crystal & symmetry & functional & alloy formation enthalpy from the P4̄m2 parent compounds CuInSe₂ and CuGaSe₂ [meV per atom] \\
\hline
Cu₂InGaSe₄ & I4̄2m & DFT (LDA) & -1.439 \\